RPBE at r2SCAN's lattice predicts that the vacancy-oxygen pair (V_Ga–O_As) in zinc-blende gallium arsenide in F-43m (C3v-symmetric defect, net charge -2) (remark: the cell may be too small) has a mean distance from O to 3 Ga neighbours (for the defect's O, 64-site cell, one k-point) of 2.028 Å.